First-principles data

| formula | symmetry | method | result |
|---|---|---|---|
| YPt3 | P63/mmc | r²SCAN | occupation n_4d per Y atom 2.2; mean energy of the filled yttrium 4d states measured from the Fermi level -3.13 eV; occupation n_5d per Pt atom 9.0; mean energy of the filled platinum 5d states measured from the Fermi level -2.99 eV |
| ScCrO2Cl2 | Pmm2, no. 25 | r2SCAN+U+rVV10 | occupation n_3d per Sc atom 1.2; occupied Sc 3d band center relative to the valence band maximum -3.56 eV; occupation n_3d per Cr atom 4.1; occupied Cr 3d band center relative to the valence band maximum -2.53 eV; occupation n_2p per O atom 5.0; occupied O 2p band center relative to the valence band maximum -3.61 eV |
| Fr2Te2Se3 | C2/m, no. 12 | r2SCAN+rVV10 | occupation n_5s per Te atom 1.9; mean energy of the filled tellurium 5s states measured from the Fermi level -11.36 eV; occupation n_5p per Te atom 3.9; mean energy of the filled tellurium 5p states measured from the Fermi level -3.25 eV; occupation n_4p per Se atom 4.6; mean energy of the filled selenium 4p states measured from the Fermi level -2.56 eV |
| V4GaAlN2 | P-6m2, no. 187 | r²SCAN | occupation n_3p per Al atom 2.3; mean energy of the filled aluminum 3p states measured from the Fermi level -3.66 eV; occupation n_2p per N atom 4.1; mean energy of the filled nitrogen 2p states measured from the Fermi level -6.40 eV |
| Ag4ZnPd3O8 | C2/m, no. 12 | r²SCAN | occupation n_4d per Ag atom 9.7; mean energy of the filled silver 4d states measured from the Fermi level -4.37 eV; occupation n_3d per Zn atom 9.9; mean energy of the filled zinc 3d states measured from the Fermi level -5.85 eV; occupation n_4d per Pd atom 8.1; mean energy of the filled palladium 4d states measured from the Fermi level -4.43 eV |
| K2NaNpF6 | P21/c | r2SCAN+U | occupation n_2p per F atom 5.6; occupied F 2p band center relative to the valence band maximum -5.67 eV |
| PrSiP3 | Pna21, no. 33 | r²SCAN | occupation n_5d per Pr atom 2.0; occupied Pr 5d band center relative to the valence band maximum -2.70 eV; occupation n_3p per Si atom 2.4; occupation n_3p per P atom 3.7; occupied P 3p band center relative to the valence band maximum -3.00 eV |
| Hf2Ni2Be15 | R-3m, no. 166 | r²SCAN | occupation n_5d per Hf atom 2.9; mean energy of the filled hafnium 5d states measured from the Fermi level -2.11 eV; occupation n_3d per Ni atom 8.7; mean energy of the filled nickel 3d states measured from the Fermi level -2.31 eV |
| Pt2Al | Pmma, no. 51 | r²SCAN | occupation n_5d per Pt atom 9.0; mean energy of the filled platinum 5d states measured from the Fermi level -3.78 eV; occupation n_3p per Al atom 2.1; mean energy of the filled aluminum 3p states measured from the Fermi level -5.08 eV |
| Zr4PdCu3 | Cm, no. 8 | r²SCAN | occupation n_4d per Zr atom 3.1; mean energy of the filled zirconium 4d states measured from the Fermi level -1.91 eV; occupation n_4d per Pd atom 9.1; mean energy of the filled palladium 4d states measured from the Fermi level -4.22 eV; occupation n_3d per Cu atom 9.6; mean energy of the filled copper 3d states measured from the Fermi level -3.52 eV |
| RbZnP3O9 | R32, no. 155 | r²SCAN | occupation n_2p per O atom 5.1; occupied O 2p band center relative to the valence band maximum -2.87 eV |
| HfMnAl5 | P4/mmm, no. 123 | r²SCAN | occupation n_5d per Hf atom 3.4; mean energy of the filled hafnium 5d states measured from the Fermi level -2.79 eV; occupation n_3d per Mn atom 6.1; mean energy of the filled manganese 3d states measured from the Fermi level -1.97 eV; occupation n_3p per Al atom 2.1; mean energy of the filled aluminum 3p states measured from the Fermi level -3.68 eV |